Computed values

DFT (r2SCAN) gives a pair of substitutional chlorine (replacing copper) and interstitial hydrogen atoms in cubic copper (Fm-3m, No. 225) (separated by 4.03 Å, 1 host atom adjacent to both, 6 Cu around H, 108-site supercell) a shortest H-Cu distance of 1.81 Å.